1. K2LiMoO3F3 (R3): HSE06 hybrid DFT calculated band gap 5.6 eV
2. Cd2Al3 (P-3m1): HSE06 hybrid DFT calculated band gap 0.0 eV